crystal; symmetry; case; method; formation energy from the elements [eV per atom]; measured
DyPt₄Pb; F4̄3m, No. 216; -; r²SCAN; -0.76; -
CrSbO₃; R3̄, No. 148; -; r2SCAN+U; -1.94; -
CuSiNS; Pca2₁, No. 29; -; PBE; -0.59; -
rhombohedral TiF3; R-3c; -; r²SCAN; -3.65; formation enthalpy -1436.2 kJ/mol (298 K)
K2LiMnP2; P-4m2; -; PBE; -0.43; -
Li₇SbS₂; Immm, No. 71; -; PBE; -0.96; -
NaGeB₆P; Amm2, No. 38; -; r²SCAN; -0.06; -
YNb₄N₅; R3̄m, No. 166; no spin; r²SCAN; -1.41; -